r2SCAN meta-GGA predicts that the nitrogen–boron complex (N_i–B_Ga) in gallium nitride (charge -1, Cs symmetry, local vibrational mode: the 4th highest of 10) has a ν_harm of 795 1/cm, a harmonic wavenumber ν̃ after ¹¹B → ¹⁰B isotope substitution of the defect boron atom of 799 1/cm and a harmonic LVM frequency for ¹⁵N instead of ¹⁴N at one nitrogen located 1.65 Å from the defect boron of 777 1/cm.